DFT results

Formula, Space group, System, Method, Remark, Result, experiment
rutile niobium(IV) oxide, "P4_2/mnm, no. 136", -, GGA-PBEsol, -, average DOS within approximately ±0.2 eV of the Fermi level 0.494 states/eV per atom, -
GeIn2S2Te2, Imm2, -, DFT-LDA, -, average DOS within approximately ±0.2 eV of the Fermi level 0.296 states/eV per atom, -
Ga1 In2 S3 Se1, "P3m1, no. 156", under uniaxial strain of +3% in the [11-20] direction, DFT-LDA, -, average DOS within approximately ±0.2 eV of the Fermi level 0.415 states/eV per atom, -
MnCoNi2, Pmmm, -, GGA-PBE, not the ground state, average DOS within approximately ±0.2 eV of the Fermi level 0.920 states/eV per atom; Fermi-surface average of vF 2.684 10⁵ m/s; spin polarization around the Fermi energy -25.05 %; largest local spin magnetic moment μ_spin 3.200 Bohr magnetons, -
YMoSe3, P3m1, -0.75% uniaxial strain along [11-20], DFT-LDA, -, average DOS within approximately ±0.2 eV of the Fermi level 0.874 states/eV per atom; largest local spin magnetic moment μ_spin 0.000 Bohr magnetons, -
VMoS2Te2, P-6m2, -, DFT-LDA, -, average DOS within approximately ±0.2 eV of the Fermi level 0.639 states/eV per atom; largest local spin magnetic moment μ_spin 0.000 Bohr magnetons, -
L12 MnPt3, Pm-3m, at 3 GPa, DFT-LDA, -, average DOS within approximately ±0.2 eV of the Fermi level 0.905 states/eV per atom; Fermi-surface average of vF 3.733 10⁵ m/s; spin polarization around the Fermi energy 32.67 %; largest local spin magnetic moment μ_spin 3.652 Bohr magnetons, "MnPt3 (Pm-3m) at ambient pressure: ordered moment = 3.72 μB (for Mn, Mn site, incompletely ordered alloy, polarized neutron diffraction)"
As1 Ba1 Fe2 P1, "I4mm, no. 107", "under uniaxial strain of +3.6% in the [110] direction, other dimensions fixed", r²SCAN, -, average DOS within approximately ±0.2 eV of the Fermi level 0.561 states/eV per atom; strain energy Es 13.75 meV per atom; axial stress under uniaxial loading (tensile positive) 6.456 GPa, -